{"compound": "HfO2 (hafnium oxide)", "space_group": "Pca21", "system": "zirconium dopant on a hafnium site next to a silicon dopant on a hafnium site, charge -1, spin 1/2, about C1 symmetry, nucleus: O with 1 Zr at 2.08 Å and 2 Hf at 2.08 to 2.19 Å, 2.56 Å from the atom with the most spin", "method": "PBEsol on HSE06 geometries", "remark": "the electron may be partly the host's own", "a_iso(¹⁷O) [MHz]": -22.2, "A_dip(¹⁷O) (A∥ = A_iso + 2A_dip) [MHz]": -2.95, "¹⁷O NQCC [MHz]": 1.15, "integrated spin magnetization in the atom's Voronoi volume [electrons]": 0.034}